cubic HfRuIrZn [F-43m] by r2SCAN meta-GGA → electrons per atom (filled shells, Zn 3d) 9.9, band centre from the Fermi level (filled shells, Zn 3d) -6.73 eV
Zr2Mn2Si2C [C2/m] by r2SCAN meta-GGA → electrons per atom (filled shells, C 2p) 3.3, band centre from the Fermi level (filled shells, C 2p) -4.10 eV
triclinic C12H11FO4S [P-1] by r2SCAN+rVV10 → electrons per atom (filled shells, C 2p) 2.7, band centre from the valence band top (filled shells, C 2p) -5.21 eV, electrons per atom (filled shells, H 1s) 0.7, band centre from the valence band top (filled shells, H 1s) -5.67 eV, electrons per atom (filled shells, O 2p) 4.4, band centre from the valence band top (filled shells, O 2p) -4.21 eV
rhombohedral Y8ZnGe3Te4 [R-3m] by r2SCAN+rVV10 → electrons per atom (filled shells, Y 4d) 2.1, band centre from the Fermi level (filled shells, Y 4d) -2.40 eV, electrons per atom (filled shells, Zn 3d) 9.9, band centre from the Fermi level (filled shells, Zn 3d) -7.30 eV, electrons per atom (filled shells, Ge 4s) 1.4, band centre from the Fermi level (filled shells, Ge 4s) -8.01 eV
monoclinic V2NiSi2 [C2/m] by r2SCAN meta-GGA → electrons per atom (filled shells, V 3d) 4.0, band centre from the Fermi level (filled shells, V 3d) -1.97 eV, electrons per atom (filled shells, Ni 3d) 8.9, band centre from the Fermi level (filled shells, Ni 3d) -2.87 eV, electrons per atom (filled shells, Si 3p) 3.1, band centre from the Fermi level (filled shells, Si 3p) -4.32 eV
tetragonal Y2PtGa [P4/mmm] by r2SCAN meta-GGA → electrons per atom (filled shells, Y 4d) 2.0, band centre from the Fermi level (filled shells, Y 4d) -2.65 eV, electrons per atom (filled shells, Pt 5d) 9.0, band centre from the Fermi level (filled shells, Pt 5d) -3.50 eV, electrons per atom (filled shells, Ga 4s) 1.2, band centre from the Fermi level (filled shells, Ga 4s) -6.44 eV
Mg4In7Ga [P-1] by r2SCAN meta-GGA → electrons per atom (filled shells, In 5s) 1.3, band centre from the Fermi level (filled shells, In 5s) -5.08 eV, electrons per atom (filled shells, In 5p) 2.3, band centre from the Fermi level (filled shells, In 5p) -3.37 eV, electrons per atom (filled shells, Ga 4s) 1.5, band centre from the Fermi level (filled shells, Ga 4s) -5.20 eV
cubic MgHfPdZn [F-43m] by r2SCAN meta-GGA → electrons per atom (filled shells, Hf 5d) 3.6, band centre from the Fermi level (filled shells, Hf 5d) -2.09 eV, electrons per atom (filled shells, Pd 4d) 9.3, band centre from the Fermi level (filled shells, Pd 4d) -3.60 eV, electrons per atom (filled shells, Zn 3d) 9.9, band centre from the Fermi level (filled shells, Zn 3d) -7.45 eV